Simulation summary

With r2SCAN ΔSCF, we obtain for a Zn atom (with a share of the trapped electrons; neighbours O at 2.02, 2.05, 2.11 and 2.43 Å; nearest metal In at 2.69 Å; 2.67 Å from the defect) at interstitial H (charge -1; as a hydroxyl; nearest metals Ga at 2.3 Å, Ga at 2.4 Å, Ga at 2.7 Å, Zn at 2.7 Å and Zn at 2.7 Å) in amorphous InGaZnO4 (remark: not checked against measurements; a learned potential made the glass; the structure isn't a minimum in HSE06; it may ionize in a larger cell; metals trap two of the electrons, and in HSE06 such forms are almost never as stable as charge +1; includes a lasting rearrangement of the glass; without the cell's charged background, about 0.2 eV higher per unit of positive charge) a ΔBE(Zn 2p) relative to the Zn mean in the defect-free film of -0.05 eV.